| Formula | Space group | System | Theory | Remark | Result |
|---|---|---|---|---|---|
| ordered Hf0.5Zr0.25Ti0.25Si | Pm, no. 6 | -4.5% [100] uniaxial strain | SevenNet-0 (machine-learned potential) | - | ΔE vs. the undeformed cell 22.82 meV per atom; uniaxial stress (+ tensile, − compressive) -9.695 GPa |
| ZrIrGa5 | P4/mmm, no. 123 | biaxial ε∥ = +1%, (001) plane | MACE-MPA-0 (machine-learned potential) | - | ΔE vs. the undeformed cell 1.715 meV per atom; ⟨σ∥⟩ (tension positive) 1.565 GPa |
| ordered Sn0.5Ge0.5Se | R-3m, no. 166 | +3% [11-20] uniaxial strain | PET-OMat-S (machine-learned potential) | - | ΔE vs. the undeformed cell 3.418 meV per atom; uniaxial stress (+ tensile, − compressive) 1.468 GPa |
| V3W5 | Im-3m, no. 229 | -1.2% [111] uniaxial strain | DFT (PBEsol) | doubtful | ΔE vs. the undeformed cell 2.166 meV per atom |
| TaNb3P8 | P1 | +1.2% biaxial strain in the (001) plane | DFT (PBEsol) | - | ΔE vs. the undeformed cell 4.410 meV per atom; ⟨σ∥⟩ (tension positive) 3.842 GPa |
| Cs2CuAuCl2Br4 | I4/mmm, no. 139 | -2% [100] uniaxial strain | MACE-MPA-0 (machine-learned potential) | - | ΔE vs. the undeformed cell 0.438 meV per atom; uniaxial stress (+ tensile, − compressive) -0.207 GPa |
| IrNi7 | Fm-3m | +3% uniaxial strain along [001] | MACE-MPA-0 (machine-learned potential) | - | ΔE vs. the undeformed cell 5.980 meV per atom; uniaxial stress (+ tensile, − compressive) 5.747 GPa |
| CaSb | P63/mmc, no. 194 | (0001) plane strained biaxially by +4.5%, remaining dimensions unchanged | LAK | doubtful: the k-mesh, or the interpolation on it, may be too coarse | ΔE vs. the undeformed cell 37.11 meV per atom; ⟨σ∥⟩ (tension positive) 3.464 GPa |
| MoCr2Ge | Ama2, no. 40 | (010) plane strained biaxially by -3%, remaining dimensions unchanged | r2SCAN meta-GGA | doubtful | ΔE vs. the undeformed cell 47.10 meV per atom |
| Co4Ni3Cu | P2/m, no. 10 | +1% [010] uniaxial strain | SevenNet-l3i5 (machine-learned potential) | - | ΔE vs. the undeformed cell 0.881 meV per atom; uniaxial stress (+ tensile, − compressive) 2.536 GPa |
| InGa5P6 | Pmm2 | +0.75% shear strain between [100] and [010] | PET-OMat-S (machine-learned potential) | - | ΔE vs. the undeformed cell 0.134 meV per atom; shear stress τ 0.245 GPa |
| Ga2B2P3Sb | R3m | +4.5% biaxial strain in the (0001) plane | MACE-MPA-0 (machine-learned potential) | - | ΔE vs. the undeformed cell 43.78 meV per atom; ⟨σ∥⟩ (tension positive) 8.031 GPa |
| Cs2InCl5 | P4/mmm | +1% uniaxial strain along [100], other dimensions held | DFT (PBEsol) | - | ΔE vs. the undeformed cell 0.208 meV per atom; uniaxial stress (+ tensile, − compressive) 0.188 GPa |
| Cr8Al | I4/mmm | +1% uniaxial strain along [001] | PET-OMat-S (machine-learned potential) | - | ΔE vs. the undeformed cell 1.109 meV per atom; uniaxial stress (+ tensile, − compressive) 2.974 GPa |
| YCuO3 | R-3c, no. 167 | biaxial ε∥ = +1.6%, (0001) plane | SevenNet-l3i5 (machine-learned potential) | - | ΔE vs. the undeformed cell 5.257 meV per atom; ⟨σ∥⟩ (tension positive) 4.779 GPa |
| Ca4Sb2S | I-42d, no. 122 | biaxial ε∥ = -0.5%, (001) plane | SevenNet-0 (machine-learned potential) | - | ΔE vs. the undeformed cell 0.353 meV per atom; ⟨σ∥⟩ (tension positive) -0.397 GPa |
| Ti3Sn | Cmcm, no. 63 | shear strain of +2.25% between the [100] and [010] directions | PET-MAD-S 1.6 (machine-learned potential) | doubtful: this method may have relaxed the cell to another structure than the given one | ΔE vs. the undeformed cell 0.147 meV per atom; shear stress τ -0.011 GPa |
| CrCoPt6 | P4mm | -2% biaxial strain in the (001) plane | PET-OMat-S (machine-learned potential) | - | ΔE vs. the undeformed cell 9.885 meV per atom; ⟨σ∥⟩ (tension positive) -5.763 GPa |
| CuAgHgSnTe4 | I-4, no. 82 | (001) plane strained biaxially by +2.25%, remaining dimensions unchanged | SevenNet-0 (machine-learned potential) | - | ΔE vs. the undeformed cell 8.535 meV per atom; ⟨σ∥⟩ (tension positive) 1.738 GPa |
| NbSe2Cl2 | - | 2D slab, +2% in-plane uniaxial strain perpendicular to the shortest lattice vector, other dimensions fixed | PET-MAD-S 1.6 (machine-learned potential) | - | ΔE vs. the undeformed cell 2.842 meV per atom; 2D uniaxial stress σ (positive in tension) 1.226 N/m |
| Ba2PtNi3 | R-3m | -1% uniaxial strain along [0001] | PET-OMat-S (machine-learned potential) | - | ΔE vs. the undeformed cell 0.526 meV per atom; uniaxial stress (+ tensile, − compressive) -0.887 GPa |
| Nb4MoSi3C8 | P3m1, no. 156 | (0001) plane strained biaxially by +1.6%, remaining dimensions unchanged | DFT (PBEsol) | - | ΔE vs. the undeformed cell 8.456 meV per atom; ⟨σ∥⟩ (tension positive) 6.862 GPa |
| K4Li2AlGaP4 | I222 | -1.5% biaxial strain in the (001) plane | r2SCAN meta-GGA | - | ΔE vs. the undeformed cell 2.346 meV per atom; ⟨σ∥⟩ (tension positive) -1.049 GPa |
| CdGa3 | Cmmm, no. 65 | +2% [010] uniaxial strain | DFT (PBEsol) | doubtful | ΔE vs. the undeformed cell 1.404 meV per atom |
| SrMn2N3 | Cmcm, no. 63 | biaxial ε∥ = -0.75%, (010) plane | MACE-MPA-0 (machine-learned potential) | - | ΔE vs. the undeformed cell 0.600 meV per atom; ⟨σ∥⟩ (tension positive) -0.942 GPa |
| Ag3AuHg2O8 | P-1 | -1% uniaxial strain along [100] | SevenNet-0 (machine-learned potential) | - | ΔE vs. the undeformed cell 0.392 meV per atom; uniaxial stress (+ tensile, − compressive) -0.891 GPa |
| rock-salt PbTe | Fm-3m | +1.2% shear strain between [110] and [001] | rSCAN | - | ΔE vs. the undeformed cell 0.243 meV per atom; shear stress τ 0.188 GPa |
| LuScTa2O8 | P2, no. 3 | biaxial ε∥ = +0.75%, (100) plane | MACE-MPA-0 (machine-learned potential) | - | ΔE vs. the undeformed cell 0.896 meV per atom; ⟨σ∥⟩ (tension positive) 1.555 GPa |
| Fe4Ni3 | I4/mmm, no. 139 | -1.2% [001] uniaxial strain | PET-OMat-S (machine-learned potential) | - | ΔE vs. the undeformed cell 0.887 meV per atom; uniaxial stress (+ tensile, − compressive) -2.019 GPa |
| HgCl2 | Pnma, no. 62 | (100) plane strained biaxially by +4.5%, remaining dimensions unchanged | r²SCAN+D3(BJ) | - | ΔE vs. the undeformed cell 8.862 meV per atom; ⟨σ∥⟩ (tension positive) 1.195 GPa |
| Ti3Mo5 | P4/mmm, no. 123 | biaxial ε∥ = -2.4%, (110) plane | PET-OMat-S (machine-learned potential) | - | ΔE vs. the undeformed cell 10.87 meV per atom; ⟨σ∥⟩ (tension positive) -4.776 GPa |
| Fe4IrAl5 | P4/mmm, no. 123 | biaxial ε∥ = +1.6%, (001) plane | PET-OMat-S (machine-learned potential) | - | ΔE vs. the undeformed cell 4.085 meV per atom; ⟨σ∥⟩ (tension positive) 3.191 GPa |